bare TaN(100), cubic phase, distorted, reaction HfCpCl3 → C5H4Cl3Hf* + H* (by C-H scission, with the H going to the surface's N; HfCpCl3 = trichloro(cyclopentadienyl)hafnium), 1.54 nm² slab cell, gas phase at 10 Pa / transition-state theory on rev-vdW-DF2//r2SCAN+rVV10 (remark: this method missed its lab check on sticking probabilities; a structure isn't fully relaxed; its electronic state is in doubt; the ideal slab's distortion is peculiar to this cell; with estimated vibrations) / log10 of the rate constant of the reaction from the adsorbed state in s⁻¹ (250 °C): 1.0
clean Mo(110), reaction AlCl3 → AlCl2* + Cl* at a full inhibitor layer of aniline (bound by aniline → C6H6N* + ½ H2; 2.6 per nm²), 1.54 nm² slab cell, gas phase at 10 Pa / transition-state theory on optB88-vdW//r2SCAN+rVV10 (remark: not checked against measurements; the inhibitors move aside, over an unknown barrier; with estimated vibrations) / log10 of the rate constant of the reaction from the adsorbed state in s⁻¹ (250 °C): -6.3
amorphous HfO2 surface with an OH density of 6.7 nm⁻², reaction Hf(NMe2)4 → HfC8H24N4(H)* (in which the surface's O-H bond parts, with what it took from the surface in brackets; Hf(NMe2)4 = tetrakis(dimethylamido)hafnium) at a full inhibitor layer of phenylphosphonic acid (bound by PhPO3H2 + OH* → PC6H5O3* + H* + H2O; 3.3 per nm²), less one molecule per cell,, 1.19 nm² slab cell, gas phase at 10 Pa / transition-state theory on HSE06-D3(BJ)//r2SCAN+rVV10 (remark: not checked against measurements; from a constrained structure, not a true saddle; one patch of a glass that a learned potential made; the top may be a constrained point on the way into the layer; with estimated vibrations) / log10 of the rate constant of the reaction from the adsorbed state in s⁻¹ (250 °C): 2.3
clean TiN(100), reaction CCTBA → Co2(CO)6* + C6H10* (CCTBA = dicobalt hexacarbonyl tert-butylacetylene) at a full inhibitor layer of butanethiol (bound by BuSH → C4H9S* + ½ H2; 5.6 per nm²), less one molecule per cell,, 1.78 nm² slab cell, gas phase at 10 Pa / transition-state theory on optB88-vdW//r2SCAN+rVV10 (remark: not checked against measurements; a surface atom is drawn up, over an unknown barrier; from a constrained structure, not a true saddle; its electronic state is in doubt; the inhibitors move aside, over an unknown barrier; the reference layer relaxed to a lower form; with estimated vibrations) / log10 of the rate constant of the reaction from the adsorbed state in s⁻¹ (250 °C): -51.5
methylated amorphous SiO2 as a model for SiOCH, with 2.8 Si–CH3 nm⁻² and 1.4 OH nm⁻², reaction [C2H3O2]* + CoCp(CO)2 → [C2H3O2]Co(C5H5)(CO)* + CO (CoCp(CO)2 = dicarbonyl(cyclopentadienyl)cobalt) at a full inhibitor layer of acetic acid (bound by AcOH + OH* → C2H3O2* + H2O; 0.7 per nm²), 1.45 nm² slab cell, gas phase at 10 Pa / transition-state theory on ωB97M-V//r2SCAN+rVV10 (remark: not checked against measurements; its electronic state is in doubt; one patch of a glass that a learned potential made; the slab may have a lower form; with estimated vibrations) / log10 of the rate constant of the reaction from the adsorbed state in s⁻¹ (250 °C): -5.1
amorphous Ta2O5 with an OH density of 4.7 nm⁻² and an adsorbed O-Ru(cymene)(chd·H)* left by O-H* + Ru(cymene)(chd), reaction Ru(cymene)(chd·H)* + H2 → RuH(cymene)(chd·H)* + H* (with that H on an atom that held the fragment), 1.27 nm² slab cell, gas phase at 10 Pa / transition-state theory on ωB97M-V//r2SCAN+rVV10 (remark: not checked against measurements; a lower path may exist; one patch of a glass that a learned potential made; the slab has a lower form; with estimated vibrations) / log10 of the rate constant of the reaction from the adsorbed state in s⁻¹ (250 °C): 2.2
amorphous Al2O3 surface with an OH density of 7.2 nm⁻², reaction O-H* + MoCl5 → O-MoCl4* + HCl at a full inhibitor layer of pinacolborane (bound by HBpin + H* → BC6H12O2* + H2; 2.7 per nm²), less one molecule per cell,, 1.11 nm² slab cell, gas phase at 10 Pa / transition-state theory on rev-vdW-DF2//r2SCAN+rVV10 (remark: not checked against measurements; one patch of a glass that a learned potential made; the slab has a lower form; with estimated vibrations) / log10 of the rate constant of the reaction from the adsorbed state in s⁻¹ (400 °C): 4.9
Si(110) at 1 ML H coverage (one H on every top-layer Si), reaction MoOCl4 → MoOCl3* + Cl* (opening one of the surface's Si-Si bonds), 1.25 nm² slab cell, gas phase at 10 Pa / transition-state theory on HSE06-D3(BJ)//r2SCAN+rVV10 (remark: r2SCAN+rVV10 missed its lab check on sticking probabilities; a higher saddle may lie on the way; a spin crossing wasn't calculated; an approximate top, which may be no true saddle; an electron probably moves on adsorption; its electronic state is in doubt) / log10 of the rate constant of the reaction from the adsorbed state in s⁻¹ (250 °C): -1.5
clean W(110), reaction Mo(cht)(CO)3 → Mo(cht)(CO)2* + CO* (Mo(cht)(CO)3 = tricarbonyl(cycloheptatriene)molybdenum) at a full inhibitor layer of ethanol (bound by EtOH → C2H5O* + ½ H2; 6.7 per nm²), less one molecule per cell,, 1.48 nm² slab cell, gas phase at 10 Pa / transition-state theory on rev-vdW-DF2//r2SCAN+rVV10 (remark: not checked against measurements; a higher saddle may lie on the way; a spectator ligand has slipped on or left its metal; from a constrained structure, not a true saddle; the reference layer relaxed to a lower form; with estimated vibrations) / log10 of the rate constant of the reaction from the adsorbed state in s⁻¹ (250 °C): -12.0
clean Ru(0001), reaction Hf(NMe2)4 → C8H23HfN4* + H* (by C-H scission; Hf(NMe2)4 = tetrakis(dimethylamido)hafnium) at a full inhibitor layer of p-toluidine (bound by toluidine → C7H8N* + ½ H2; 1.9 per nm²), 1.57 nm² slab cell, gas phase at 10 Pa / transition-state theory on optB88-vdW//r2SCAN+rVV10 (remark: not checked against measurements; an unconfirmed saddle; with estimated vibrations) / log10 of the rate constant of the reaction from the adsorbed state in s⁻¹ (250 °C): -5.0
hydroxylated hexagonal La2O3(0001), with 10.0 OH per nm², reaction Ru(tmm)(CO)3 → Ru(tmm)(CO)2* + CO (Ru(tmm)(CO)3 = tricarbonyl(trimethylenemethane)ruthenium), 1.20 nm² cell, gas at 10 Pa / transition-state theory on optB88-vdW//r2SCAN+rVV10 (remark: r2SCAN+rVV10 missed its lab check on sticking probabilities; a lower path may exist; includes a rearrangement of the surface; other bonds change too; the slab has a lower form; the surface has many forms, and lower ones may exist; with estimated vibrations) / log10 of the rate constant of the reaction from the adsorbed state in s⁻¹ (250 °C): -1.8
clean Cu(111), reaction RuO4 → RuO3* + O* at a full inhibitor layer of butanethiol (bound by BuSH → C4H9S* + ½ H2; 6.1 per nm²), 1.48 nm² slab cell, gas phase at 10 Pa / transition-state theory on rev-vdW-DF2//r2SCAN+rVV10 (remark: not checked against measurements; from a constrained structure, not a true saddle; the adsorbed precursor is ionized, so this holds only at about one per cell; the inhibitors move aside, over an unknown barrier; the top may be a constrained point on the way into the layer; the top of the way in, as none of the reaction's own was located; with estimated vibrations) / log10 of the rate constant of the reaction from the adsorbed state in s⁻¹ (250 °C): -2.8
amorphous MoO3 with 4.1 OH per nm² (a model of molybdenum's native oxide), reaction Ru(tmm)(CO)3 → Ru(tmm)(CO)2* + CO (Ru(tmm)(CO)3 = tricarbonyl(trimethylenemethane)ruthenium) at a full inhibitor layer of acetic acid (bound by AcOH + OH* → C2H3O2* + H2O; 4.1 per nm²), less one molecule per cell,, 1.46 nm² cell, gas at 10 Pa / transition-state theory on optB88-vdW//r2SCAN+rVV10 (remark: not checked against measurements; a structure isn't fully relaxed; from a constrained structure, not a true saddle; one patch of a glass that a learned potential made; the reference layer relaxed to a lower form; with estimated vibrations) / log10 of the rate constant of the reaction from the adsorbed state in s⁻¹ (250 °C): -2.1
dimerized (100) face of Si0.5Ge0.5 (2×1 reconstruction, every dimer atom singly H-terminated), reaction Ge-H* + RuCp2 → Ge-Ru(C5H5)* + CpH (RuCp2 = bis(cyclopentadienyl)ruthenium), 1.22 nm² slab cell, gas phase at 10 Pa / transition-state theory on HSE06-D3(BJ)//r2SCAN+rVV10 (remark: r2SCAN+rVV10 missed its lab check on sticking probabilities; one random arrangement of the alloy; with estimated vibrations) / log10 of the rate constant of the reaction from the adsorbed state in s⁻¹ (250 °C): -5.5
amorphous WO3 with 4.1 OH/nm² (model of the native oxide on W), reaction O-[C5H13O2Si]* + HfCl4 → O-HfCl3* + [C5H13O2Si]Cl at a full inhibitor layer of trimethoxy(propyl)silane (bound by Si(nPr)(OMe)3 + H* → SiC5H13O2* + CH4O; 2.0 per nm²), less one molecule per cell,, 1.46 nm² slab cell, gas phase at 10 Pa / transition-state theory on ωB97M-V//r2SCAN+rVV10 (remark: not checked against measurements; a higher saddle may lie on the way; an unconfirmed saddle; one patch of a glass that a learned potential made; with estimated vibrations) / log10 of the rate constant of the reaction from the adsorbed state in s⁻¹ (250 °C): -11.7
4H-SiC(0001) slab with every top-layer silicon atom terminated by one OH group, reaction O-H* + Ru(PhEt)(Et-chd) → O-Ru(Et-chd)(PhEt·H)* (Ru(PhEt)(Et-chd) = (1-ethyl-1,4-cyclohexadiene)(ethylbenzene)ruthenium), 0.98 nm² slab cell, gas phase at 10 Pa / transition-state theory on optB88-vdW//r2SCAN+rVV10 (remark: r2SCAN+rVV10 missed its lab check on sticking probabilities; a lower path may exist; crowded by its periodic images; on the hexagonally stacked one of this polytype's two terraces; with estimated vibrations) / log10 of the rate constant of the reaction from the adsorbed state in s⁻¹ (250 °C): -8.2